When Ar in an interstitial position (Ar_i) in ZrSi2 (Cmcm) (minimum-energy configuration, Ar_Si plus kicked-out Si, Ar coordination 2 Zr + 7 Si, off-lattice host Si) is calculated with r2SCAN, the smallest ħω of the three localized Ar modes in a rigid host lattice is 20 meV, the intermediate ħω of the three localized Ar modes in a rigid host lattice is 23 meV and the highest vibrational mode energy ħω of Ar (host atoms fixed) is 44 meV. We ran r2SCAN on Ar in an interstitial position (Ar_i) in Ta (Im-3m) (most stable position, Ar coordination: 6 Ta) and found that its smallest ħω of the three localized Ar modes in a rigid host lattice is 27 meV, its intermediate ħω of the three localized Ar modes in a rigid host lattice is 27 meV and its highest vibrational mode energy ħω of Ar (host atoms fixed) is 55 meV.